Simulation summary

Q: What does r²SCAN give for the (331) surface of ZrTaRu2 (Fm-3m)?
A: The surface formation energy is 2.17 J/m2.

Task: estimate the HSE06 result for WRe₂I₉ (P2₁/m).
Answer: computed electronic band gap 0.38 eV

Task: estimate the r²SCAN result for CsRbSm₂S₄ (Pmma).
Answer: volume 29.6 Å³/atom

Q: What does r²SCAN+rVV10 give for tetragonal silver indium diselenide?
A: The ρ_calc is 5.72 g/cm^3, the energy relative to competing phases is -18 meV atom⁻¹ and the atomisation energy per atom is 3.30 eV per atom.
As measured, it has a density of 5.81 g/cm³ (chalcopyrite, X-ray) and a cohesive energy of 3.122 eV per atom (mass spectrometry).

Task: estimate the HSE06 result for MgMoN₂ (P6₃/mmc).
Answer: computed electronic band gap 1.24 eV

Q: What does r²SCAN give for SrCo₂GeN (Cmcm)?
A: The maximum atomic magnetic moment μ_max is 1.28 Bohr magnetons, the magnetisation μ_0M is 0.00 T, the spin polarization ratio at the Fermi energy (absolute value) is 0.00 % and the energy advantage of parallel spin alignment over the best alternative arrangement is -95 meV per magnetic atom.

Q: What does HSE06 give for Zn₂OSe (I4̄2d)?
A: The computed electronic band gap is 1.76 eV.

Task: estimate the r²SCAN result for La₄GeSe₃ (I4/mmm).
Answer: bulk modulus B 68 GPa

Task: estimate the r²SCAN result for NaTi₆O₁₁ (C2/m) (remark: the magnetic order is undecided).
Answer: net spin moment 0.09 Bohr magnetons per atom

Task: estimate the r²SCAN+rVV10 result for Hg₂CdSe₃ (Cc).
Answer: net spin moment 0.00 Bohr magnetons per atom

Q: What does r²SCAN give for La₂Pd₆Cu (Fm3̄m)?
A: The volume is 18.7 Å³/atom.

Task: estimate the r²SCAN result for calcium thorium phosphate (CaTh(PO₄)₂) (Pnma).
Answer: E_form -3.20 eV per atom

Task: estimate the r²SCAN result for ScTi₅N₃ (Pmn2₁).
Answer: minimum plasma energy ħω_p over all directions 2.50 eV, free-carrier plasma frequency along the direction where it is highest 3.21 eV, a-axis plasma energy ħω_p 3.21 eV, plasma frequency for light polarized along b 2.50 eV, plasma frequency along the c axis 2.60 eV and rms Fermi velocity 2.93 10⁵ m/s

Task: estimate the r²SCANh result for CuZn₇Al₇GeP₈S₈ (R3m).
Answer: volume 19.8 Å³/atom

Task: estimate the r²SCAN result for HgAl₂S₃ (P3̄m1).
Answer: net spin moment 0.00 Bohr magnetons per atom

Task: estimate the r²SCAN result for CaBeAlPN₄ (P3₁).
Answer: volume 10.1 Å³/atom